First-principles data

crystal & symmetry & functional & result \\
\hline
monoclinic La6Bi2SbTe3 & C2/m, #12 & r2SCAN+rVV10 & size of the Sb NMR quadrupolar coupling C_Q 20.8 MHz; highest pure quadrupole resonance frequency of antimony 6.14 MHz \\
K2MnF5 & C2/c & r2SCAN+U & atomic volume 16.2 Å^3/atom \\
Cs3Cu2Cl5 & Pnma & r2SCAN+rVV10 & hole eff. mass (b direction) 38 m0 \\
C5H12ClNO2 & P21 & r2SCAN+rVV10 & hole eff. mass (b direction) 3.5 m0; hole mass 9° off the bc-plane normal 24 m0 \\
rhombohedral ZrNi4Al3 & R-3m, #166 & r²SCAN & C11 280 GPa; C12 106 GPa; C13 126 GPa; C33 169 GPa; C44 76.0 GPa; C14 -17.8 GPa \\
orthorhombic TlCdVF6 & Imma, #74 & r2SCAN+U & hole eff. mass (b direction) 2.9 m0 \\
tetragonal FeCoIr6 & P4/mmm, #123 & r²SCAN & net magnetic moment μ 0.00 μ_B/atom \\
monoclinic Ra2Cu2PaSe5 & C2/m, #12 & r2SCAN+rVV10 & ΔE_hull 0.0 meV/atom; cohesive energy per atom 4.72 eV atom⁻¹; density ρ 7.45 g/cm³; spin-orbit-corrected formation energy per atom -1.526 eV atom⁻¹ \\